Simulation summary

r2SCAN+rVV10//rev-vdW-DF2 predicts that the reaction PO* → O* + P* on Si-terminated PtSi(011) (axes b < a < c) (remark: not checked against measurements; the surface itself rearranges) has a reaction energy at infinite separation of the adsorbed species of 0.67 eV.
PBE0-D3(BJ) on r2SCAN+rVV10 geometries predicts that the reaction Si-C + H2O → Si-OH + H-C of one molecule with one Si-C bond in hydrogenated amorphous silicon carbonitride (SiCN:H) with 39% H (modelled as Si36N22C28H54) (at one 1.91 Å bond picked for a low transition state, with the attacked Si bonded to 1 N and 3 C, and the leaving C to 4 Si at angles of 99°, 102° and 108° to the bond) (remark: the same calculation in r2SCAN+rVV10 missed its lab check on reaction energies; the glass is a bond-switching model) has a reaction energy relative to the gas-phase molecule and the pristine glass (negative = exothermic) of -0.22 eV.
rev-vdW-DF2 gives the fragmentation C2H5(a) → CH3(a) + CH2(a) on (210)-oriented TiSi with silicon termination (axis convention b < c < a) (remark: not checked against measurements) a reaction energy at infinite separation of the adsorbed species of -0.02 eV.
rev-vdW-DF2 predicts that CH3C(N)N* → CH3CN* + N* on Al/Co-terminated CoAl(110) (remark: not checked against measurements) has a reaction energy at infinite separation of the adsorbed species of -0.44 eV.
rev-vdW-DF2//r2SCAN+rVV10 gives the reaction O-H* + MoOF4 → O-MoOF3* + HF at a full inhibitor layer of bis(dimethylamino)dimethylsilane (bound by SiMe2(NMe2)2 + H* → SiC4H12N* + C2H7N; 1.8 per nm²) on amorphous Al2O3 with 7.2 OH per nm² (1.11 nm² cell) (remark: not checked against measurements; one patch of a glass that a learned potential made; the slab has a lower form) a reaction energy before product desorption, relative to the separated reactants of -0.98 eV and a ΔE, separated reactants → separated products of -0.88 eV.
RPBE//r2SCAN+rVV10 gives the reaction benzotriazole → C6H5N3* (with its ring open) on bare ruthenium(0001) (1.01 nm² cell) (remark: not checked against measurements) a ΔEr for forming the adsorbed products from the non-interacting reactants, with the surface annealed of -1.43 eV.
RPBE//r2SCAN+rVV10 predicts that the reaction Zn (adatom) + In (top layer) → Zn (top layer) + In (adatom) (an adatom's exchange into the top layer) on clean (11-20) surface of InN (1.40 nm² cell) (remark: not checked against measurements) has a net energy change on reaction, ΔE of -0.45 eV.
optB88-vdW//rev-vdW-DF2 predicts that bond scission in adsorbed CCHCHCHCHC to give 2 CHCHC* on Ir(111) (remark: not checked against measurements) has a reaction energy at infinite separation of the adsorbed species of 0.59 eV.
r2SCAN+rVV10 gives the reaction CF3C2H4SH → C3H4F3S* + H* (by S-H scission) on bare copper(111) (0.88 nm² cell) (remark: not checked against measurements) a ΔEr for forming the adsorbed products from the non-interacting reactants, with the surface annealed of -1.78 eV.
r2SCAN+rVV10//rev-vdW-DF2 predicts that Ta(CH3)3Cl(ads) → Ta(CH3)2Cl(ads) + CH3(ads) on Al3Ta(110) with Al termination (remark: this method puts whole depositions too far uphill) has a reaction energy at infinite separation of the adsorbed species of 0.29 eV.
optB88-vdW//rev-vdW-DF2 predicts that the surface step SiCl(ads) → Cl(ads) + Si(ads) on Mo5Si3(110) with Si termination (remark: not checked against measurements) has a reaction energy at infinite separation of the adsorbed species of -0.09 eV.
optB88-vdW//rev-vdW-DF2 predicts that the elementary reaction Ta(CH3)2(NH2)Cl2* + H* → Ta(CH3)(NH2)Cl2* + CH4* on ε-TaN(10-11) with N termination (remark: this method puts whole depositions too far uphill) has a reaction energy at infinite separation of the adsorbed species of -0.13 eV.